Calculated properties

[MN15-L] monoclinic ordered Sn0.25Ge0.75O2 (space group C2, no. 5), point defect Sb_Ge (site 2 of 2), 1 out of 6: net spin moment of the cell = 1 μB, largest spin moment on one atom = 0.237 μB